ordered W0.5Mo0.5N in P-6m2, hexagonal, (11-20) face, thickness t = 4.3 Å
functional: DFT (PBE)
density of states within about 0.2 eV of the Fermi level: 0.624 states/eV per atom

gold copper antimonide (AuCuSb2), film with its surfaces parallel to the (10-10) planes, ~11 Å thick
functional: DFT (PBEsol)
remark: doubtful
density of states within about 0.2 eV of the Fermi level: 0.316 states/eV per atom

ordered InP0.5Sb0.5 in P3m1, trigonal
functional: DFT (PBEsol)
density of states within about 0.2 eV of the Fermi level: 0.058 states/eV per atom

CoNiSi4 in R-3m, (11-20) surface, 5.7 Å film
functional: DFT (PBE)
density of states within about 0.2 eV of the Fermi level: 0.580 states/eV per atom

indium bismuth telluride (In2BiTe3) in P-3m1, trigonal, (10-10) face, thickness t = 3.8 Å
functional: DFT (PBEsol)
remark: doubtful
density of states within about 0.2 eV of the Fermi level: 0.436 states/eV per atom

Pd, (111) face, thickness t = 9.0 Å
functional: PBEsol+SOC
density of states within about 0.2 eV of the Fermi level: 2.103 states/eV per atom

TiTaRu2 intermetallic in P4/mmm, tetragonal, (110) face, thickness t = 8.7 Å
functional: rVV10
remark: doubtful
density of states within about 0.2 eV of the Fermi level: 0.740 states/eV per atom

hafnium silicide (HfSi2), film with its surfaces parallel to the (110) planes, approximately 11 Å thick, with Zr on the outermost Hf sites
functional: DFT (PBE)
density of states within about 0.2 eV of the Fermi level: 0.378 states/eV per atom